IrCuZn2 in P4/mmm, (100) surface, ending in IrZn over CuZn
functional: DFT-r2SCAN
work function: 4.96 eV

Zr8CN2 in C2/m, (001) surface, ending in Zr4N over C
functional: DFT-r2SCAN
work function: 4.02 eV